wurtzite gallium mononitride, iron-germanium pair (Fe_Ga–Ge_Ga), charge +1, spin 5/2, about Cs symmetry, nucleus: Ga with 4 N at 1.94 to 1.95 Å, 3.18 Å from the atom with the most spin, mean of 2 alike
functional: DD-PBE0 on HSE06 geometries
remark: the isotropic part lacks core polarization
gallium-69 contact hyperfine constant: 6.03 MHz
b(⁶⁹Ga) (axial hf term, A∥ = a + 2b): 1.05 MHz